First-principles data

When orthorhombic CrMoAs<sub>2</sub> in Imm2 is calculated with r²SCAN, the per-atom electron population of the occupied Mo(4d) states is 5.4, the barycentre of the filled part of the Mo 4d band referenced to the Fermi energy is -2.76 eV, the per-atom electron population of the occupied Cr(3d) states is 5.1, the barycentre of the filled part of the Cr 3d band referenced to the Fermi energy is -2.22 eV, the per-atom electron population of the occupied As(4s) states is 1.5 and the barycentre of the filled part of the As 4s band referenced to the Fermi energy is -11.93 eV.

When orthorhombic V<sub>3</sub>Ti<sub>2</sub>B<sub>6</sub> in Cmmm is calculated with r²SCAN, the Ti-site V<sub>zz</sub> is -0.83 ×10²¹ V/m², the asymmetry parameter η of the Ti EFG tensor is 0.42, the magnitude of the Ti quadrupole coupling constant is 4.96 MHz and the highest ν<sub>NQR</sub>(Ti) is 1.04 MHz.

When orthorhombic GaIn<sub>2</sub>Br<sub>3</sub> in Immm is calculated with r²SCAN+rVV10, the per-atom electron population of the occupied In(5s) states is 1.9, the occupied In 5s band center relative to the valence band maximum is -3.18 eV, the per-atom electron population of the occupied In(5p) states is 0.9, the per-atom electron population of the occupied Ga(4s) states is 1.9, the occupied Ga 4s band center relative to the valence band maximum is -4.02 eV and the per-atom electron population of the occupied Ga(4p) states is 0.9.

When tetragonal Ga<sub>2</sub>ZnIrBa in P4/mmm is calculated with r²SCAN, the ⟨q<sub>Bader</sub>⟩(Ba) is 1.11 e, the ⟨q<sub>Bader</sub>⟩(Ir) is -1.45 e, the ⟨q<sub>Bader</sub>⟩(Zn) is 0.10 e and the ⟨q<sub>Bader</sub>⟩(Ga) is 0.12 e.

We ran r²SCAN+rVV10 on monoclinic C<sub>9</sub>H<sub>6</sub>Cd<sub>2</sub>Cl<sub>3</sub>N<sub>7</sub> in P2<sub>1</sub> and found that its crystal density is 2.56 g/cm3.

When trigonal ZnRuBaH<sub>6</sub> in P312 is calculated with HSE06, the theoretical band gap is 2.06 eV.

When monoclinic Ga<sub>7</sub>Pt<sub>4</sub>La<sub>3</sub> in C2/m is calculated with r²SCAN, the ε″ (interband, 0.5 eV) is 76, the ε″ (interband, 0.75 eV) is 60, the ε″ (interband, 1 eV) is 47, the ε″ (interband, 1.25 eV) is 41, the ε″ (interband, 1.5 eV) is 31 and the ε″ (interband, 2 eV) is 21.

We ran r²SCAN on trigonal RuNbTa in P3m1 and found that its nearest-neighbour Ta–Ru distance is 2.72 Å, its nearest-neighbour Nb–Ru distance is 2.75 Å and its Nb–Nb nearest-neighbor distance is 2.76 Å.

We ran r²SCAN on tetragonal Pd<sub>7</sub>Nb in I4/mmm and found that its Drude plasma energy ħΩ_p is 3.70 eV, its square root of the mean-square Fermi velocity is 4.38 ×10⁵ m/s, its ρλ is 17.1 ×10⁻¹⁶ Ω m², its minimum unscreened plasma frequency is 3.64 eV, its largest principal plasma frequency is 3.72 eV and its electrical resistivity times electron mean free path (ρ·λ) for transport along the best axis is 16.9 ×10⁻¹⁶ Ω m².

We ran HSE06 on orthorhombic Zn<sub>2</sub>Na<sub>2</sub>Si<sub>2</sub>O<sub>7</sub> in Ama2 and found that its theoretical min. direct gap is 5.60 eV and its theoretical band gap with SOC is 5.31 eV.

We ran r²SCAN on orthorhombic Ti<sub>3</sub>Sb<sub>2</sub> in Pnma and found that its magnetization M is 0.00 μ_B/atom.

When monoclinic SrSeHBr in C2/m is calculated with HSE06, the theoretical band gap is 4.30 eV.